DFT results

Formula  System  Functional  Remark  Minimum energy thermochemically required for the reaction at 0 K [eV]
electron-induced dipolar dissociation of gaseous Y(SH)2 into Y(SH)⁺ and SH⁻  -  r²SCAN-D4//ωB97X-D3(BJ)  not checked against measurements  7.65
Cl⁻ formation from gaseous PCl2 by electron-induced ion-pair dissociation, leaving PCl⁺  -  CCSD(T)//ωB97X-D3(BJ)  not checked against measurements  8.88
gas-phase negative ion formation via e⁻ + SiFBr2I → SiFBr2⁻ + I  -  PBE0-D3(BJ)//ωB97X-D3(BJ)  not checked against measurements  0.22
the gas-phase dissociative electron attachment e⁻ + Et2S2 → CH3CH2SSCH2⁻ + CH3  parent molecule: diethyl disulfide  r²SCAN-D4//ωB97X-D3(BJ)  not checked against measurements  1.66
gas-phase CF3⁺ production via e⁻ + CF3CHF → CF3⁺ + CHF + 2e⁻  parent molecule: 1,2,2,2-tetrafluoroethyl radical  r²SCAN-D4//ωB97X-D3(BJ)  not checked against measurements  13.09
gas-phase dissociative electron attachment e⁻ + Nb(NtBu)(OH) → Nb(OH) + NtBu⁻  -  B2GP-PLYP-D3(BJ)//ωB97X-D3(BJ)  not checked against measurements; a ground state's spin is unsure  5.47
gas-phase dissociative ionization e⁻ + CoCp(C2H4)2 → CoCp(C2H4) + C2H4⁺ + 2 e⁻  -  ωB97M-V//ωB97X-D3(BJ)  not checked against measurements; the double hybrid and the other functionals disagree  10.65
O⁻ formation from gaseous IrOI2 by electron-induced ion-pair dissociation, leaving IrI2⁺  -  PBE0-D3(BJ)//ωB97X-D3(BJ)  not checked against measurements; a ground state's spin is unsure  11.93
gas-phase dissociative electron attachment e⁻ + Nb(OMe)3 → Nb(OMe)2 + OCH3⁻  -  PBE0-D3(BJ)//ωB97X-D3(BJ)  not checked against measurements  2.39
gas-phase ion-pair formation e⁻ + toluene → CH2Ph⁺ + H⁻ + e⁻  -  r²SCAN-D4//ωB97X-D3(BJ)  not checked against measurements  10.25
the gas-phase dissociative electron attachment e⁻ + IrCl3Br → IrCl2Br⁻ + Cl  -  B2GP-PLYP-D3(BJ)//ωB97X-D3(BJ)  not checked against measurements; a ground state's spin is unsure  -1.12
gas-phase dissociative electron attachment e⁻ + MoCpBr → MoBr⁻ + Cp  -  ωB97M-V//ωB97X-D3(BJ)  not checked against measurements  2.54
gas-phase ion-pair formation e⁻ + LaCl2(OMe) → LaCl(OMe)⁺ + Cl⁻ + e⁻  -  r²SCAN-D4//ωB97X-D3(BJ)  not checked against measurements  7.00
the gas-phase dissociative ionization e⁻ + SeO2(OH)2 → SeO(OH)2⁺ + O + 2 e⁻  -  CCSD(T)//ωB97X-D3(BJ)  not checked against measurements  13.23
OH⁺ + AlCl2 + 2e⁻ fragmentation channel of gas-phase AlCl2(OH) under electron impact  -  PBE0-D3(BJ)//ωB97X-D3(BJ)  not checked against measurements  18.13
EI fragmentation pathway LaS + e⁻ → La⁺ + S + 2e⁻ (gas phase)  -  CCSD(T)//ωB97X-D3(BJ)  not checked against measurements; an atom's spin-orbit lowering may be too small  11.37
Cl⁻ formation from gaseous CoClBr2 by electron-induced ion-pair dissociation, leaving CoBr2⁺  -  CCSD(T)//ωB97X-D3(BJ)  not checked against measurements; some of this molecule's thresholds have a large triples correction; a ground state's spin is unsure  8.55
GeCl2⁺ formation from gas-phase GeCl2I (e⁻ + GeCl2I → GeCl2⁺ + I + 2e⁻)  -  ωB97M-V//ωB97X-D3(BJ)  not checked against measurements  10.78
gas-phase dissociative electron attachment e⁻ + CF3OCF=CF2 → CF3O⁻ + C2F3  parent molecule: perfluoro(methyl vinyl ether)  PBE0-D3(BJ)//ωB97X-D3(BJ)  not checked against measurements  0.31
the gas-phase dissociative ionization e⁻ + NiCl2(NMe3) → NiCl2 + NMe3⁺ + 2 e⁻  -  PBE0-D3(BJ)//ωB97X-D3(BJ)  not checked against measurements  8.92
gas-phase dissociative ionization e⁻ + Zr(NHMe)4 → Zr(NHMe)3⁺ + NHMe + 2 e⁻  -  ωB97M-V//ωB97X-D3(BJ)  not checked against measurements  9.29
gas-phase dissociative ionization e⁻ + SnH(NMe2) → Sn(NMe2) + H⁺ + 2 e⁻  -  ωB97M-V//ωB97X-D3(BJ)  not checked against measurements  16.18
the gas-phase dissociative electron attachment e⁻ + VS2 → VS⁻ + S  -  ωB97M-V//ωB97X-D3(BJ)  not checked against measurements; unsure, as CCSD(T) disagrees; a ground state's spin is unsure; spin-contaminated  2.45
the gas-phase dissociative ionization e⁻ + PMe2(NCO) → PMe2 + NCO⁺ + 2 e⁻  -  PBE0-D3(BJ)//ωB97X-D3(BJ)  not checked against measurements  15.56